TiN(111) with a monolayer of O occupying the next N sites and an H:O ratio of 1:3 in that layer, versus amorphous HfO₂ with 6.7 OH per nm², initial uptake of MoO2Cl2 after the inhibitor (dimethylamino)trimethylsilane (100 Pa; a full layer wherever it stays), precursor supplied at 10 Pa
functional: transition-state theory on rev-vdW-DF2//r2SCAN+rVV10 (no better than guessing on published processes)
remark: this method missed its lab check on sticking probabilities; first steps on ideal surfaces, not a film's selectivity; one patch of a glass that a learned potential made; the limits are for a further step that takes 1 s or no time; this approach missed its lab check on selectivity; uptake on oxidised TiN is rough
lower limit of log10 of the uptake rate on oxidised TiN over that on HfO2 (250 °C): 2.2
upper limit of log10 of the uptake rate on oxidised TiN over that on HfO2 (250 °C): 5.0